Calculations on RbLi2Bi (Fm-3m) with r²SCAN yield an enthalpy of formation of -0.49 eV atom⁻¹.
Calculations on HfNiGe (No. 186) with HSE06 yield an enthalpy of formation of -0.82 eV atom⁻¹.
Calculations on Pt$_5$Cd (No. 12) with MACE-MPA-0 (machine-learned potential) yield an enthalpy of formation of -0.12 eV atom⁻¹.
With MACE-MPA-0 (machine-learned potential), we obtain for Na2ScSbS4 (P2/m) an enthalpy of formation of -1.20 eV atom⁻¹.
With RPA@r2SCAN, we obtain for chalcopyrite copper aluminum disulfide an enthalpy of formation of -1.11 eV atom⁻¹.
Calculations on ZrGeC2 (P3m1) with LDA (remark: doubtful: it includes the strain energy of another functional's geometry) yield an enthalpy of formation of 0.27 eV atom⁻¹.
Calculations on CaPtSi$_2$ (No. 194) with PBEsol yield an enthalpy of formation of -0.78 eV atom⁻¹.
Calculations on Na$_2$HgGeSe$_4$ (No. 121) with AM05 yield an enthalpy of formation of -0.66 eV atom⁻¹.
With HSE06, we obtain for V$_3$Ru (No. 71) an enthalpy of formation of -0.43 eV atom⁻¹.
With r²SCAN, we obtain for La$_2$NiO$_2$ (No. 139) (remark: doubtful: the cell's symmetry or starting geometry may have kept it from a lower structure) an enthalpy of formation of -2.26 eV atom⁻¹.
With LDA, we obtain for Sc3FeO (Pm-3m) an enthalpy of formation of -1.33 eV atom⁻¹.
Calculations on C$_3$FN (No. 11) with rVV10 yield an enthalpy of formation of 0.32 eV atom⁻¹.